At the r²SCAN level, LiNd2OsO6 [P21/c] shows an electron effective mass of 3.40 mₑ.
At the r²SCAN level, Rb3CoRh2S6 [C2/m] shows a V/N of 20.5 Å^3/atom.